Computed values

## CuAgGa4As2Te4 [C222]
mBJ results
calculated smallest direct gap: 0.626 eV

## C26H20N2O4Te4 [C2/c, no. 15]
r²SCAN+D3(BJ) results
calculated smallest direct gap: 1.052 eV

## SrSnHf2O6 [R3, no. 146]
DFT-LDA results
calculated smallest direct gap: 2.995 eV

## SrGaSiH [P3m1, no. 156], (10-10)-plane biaxial strain: -2.4%
PBEsol+D3 results
remark: doubtful: the gap is so narrow that the bands may be crossed or inverted
calculated smallest direct gap: 0.902 eV

## Rb2SBr4 [I4/mmm, no. 139], [100]–[001] shear strain: +4.5%
DFT (r2SCAN) results
calculated smallest direct gap: 2.160 eV

## MgCl2, freestanding sheet, in-plane ε_xx = ε_yy = +0.5%
GLLB-SC results
calculated smallest direct gap: 10.49 eV

## Hf2Zr2Se7Te [Pm, no. 6], uniaxially strained by +1.5% along [100]
HSE06+D3 results
calculated smallest direct gap: 0.488 eV
energy relative to the unstrained cell: 1.868 meV/atom
uniaxial stress, positive in tension: 1.537 GPa

## Ba2LaTaO6 [C2/m, no. 12], uniaxially strained by +1% along [100]
hybrid DFT (HSE06) results
calculated smallest direct gap: 5.160 eV

## C4Se6 [P2_1/c, no. 14], at 4 gigapascals
DFT-LDA results
calculated smallest direct gap: 0.875 eV

## B6As5Sb [Cm], +1% biaxial strain in the (001) plane
SCAN+rVV10 results
calculated smallest direct gap: 1.227 eV

## Ca2PI [P3m1, no. 156]
PBE0 results
calculated smallest direct gap: 3.933 eV

## CuBC4N4 [P-43m, no. 215], (110)-plane biaxial strain: -1%
TM results
calculated smallest direct gap: 3.425 eV

## CSi5 [R32], -0.5% biaxial strain in the (0001) plane
PBEsol0 results
calculated smallest direct gap: 2.220 eV

## TiZr3S4Se4 [P3m1, no. 156], uniaxially strained by +1% along [1-100]
DFT-LDA results
remark: doubtful: the gap is so narrow that the bands may be crossed or inverted
calculated smallest direct gap: 0.248 eV

## K6H4ClF [C2/m, no. 12]
DFT (PBEsol) results
calculated smallest direct gap: 3.531 eV

## Ga2Al3BAs6 [Cm], +1.2% biaxial strain in the (010) plane
hybrid DFT (HSE06) results
calculated smallest direct gap: 1.262 eV